formula	symmetry	system	functional	remark	result
MgIn2SeSTe2	P1	-	DFT (PBEsol)	doubtful	mean electronic dielectric constant ε∞ 7.904; directionally averaged long-wavelength refractive index 2.811
monoclinic Cd2MgTe3	Cc	-	HSE06 hybrid DFT	-	V/N 34.8 Å³/atom
monoclinic HgCd4S4Se	Cm	-	DFT (PBEsol)	without LO-TO splitting	highest phonon wavenumber at q = 0 (without LO–TO splitting) 290 cm^-1
Sr3Nb2O8	R-3m	-	DFT (PBEsol)	-	calculated energy band gap 4.20 eV
tetragonal Zr2HfCN2	I4/mmm	O at the C position, site fraction 1/5	MACE-MPA-0 (machine-learned potential)	-	ΔE_sub -2.97 eV
trigonal MoTa2Ti6	P-3	(11-20)-oriented surface, 15.7 Å thick film	r²SCAN-L	doubtful: it includes the strain energy of another functional's geometry	γ_surf 2.12 J/m^2
LuMoO4Cl	P-1	(001) surface, 13.0 Å film	DFT-LDA	doubtful: it includes the strain energy of another functional's geometry	γ_surf 0.56 J/m^2
cubic Sc3SiC	Pm-3m	neutral antisite Si on the C sublattice, supercell of 35 atoms	HSE06 hybrid DFT	-	DOS within ~0.4 eV of EF 0.367 states/eV per atom